{"formula": "clean (0001) facet of Ru", "case": "reaction Ru(chd)(CO)3 → C9H7O3Ru* + H* (by C-H scission; Ru(chd)(CO)3 = tricarbonyl(1,3-cyclohexadiene)ruthenium) at a full inhibitor layer of butanethiol (bound by BuSH → C4H9S* + ½ H2; 5.7 per nm²), less one molecule per cell,, slab cell with a surface area of 1.57 nm²", "xc": "rev-vdW-DF2//r²SCAN+rVV10", "remark": "not checked against measurements; a product has no bond to the surface, and might desorb", "reaction energy (from the separated reactants to the adsorbed products) [eV]": 0.75}
{"formula": "the reaction CH3OH* → CH3O* + H* on Mo(110) precovered with 1.7 PhEt per nm²", "case": "1.75 nm² cell, PhEt: ethylbenzene", "xc": "rev-vdW-DF2", "remark": "not checked against measurements; the search may have missed a lower arrangement of the layer", "reaction energy (each species adsorbed separately) [eV]": -1.58}